{"formula": "PbCuO2", "sg": "Pmma", "xc": "r2SCAN", "crystal density [g/cm3]": 8.21, "E_coh per atom [eV atom⁻¹]": 3.97}
{"formula": "molybdenum oxytrichloride (MoOCl3)", "sg": "P-42_1m", "xc": "r²SCAN+U+rVV10", "E_f [eV atom⁻¹]": -1.27, "lab value": "MoOCl3 (phase not stated): formation enthalpy = -623.08 kJ/mol"}